compound, space group, system, method, remark, magnetic moment per atom [μB per atom]
DyAl₃, -, "(111)-cut slab, thickness of about 7 Å, with substitution of the outermost Dy by La", HSE06, doubtful, 0.42
TiMnO₄(001) surface, P2/c, d_slab = 9.7 Å, HSE06, not the ground state, 0.50
rutile VO₂(100) surface, P4₂/mnm, d_slab = 11.3 Å, r²SCAN+rVV10, -, 0.33
ScCoCuIn(110) surface, F4̄3m, d_slab = 8.8 Å, r2SCAN, -, 0.26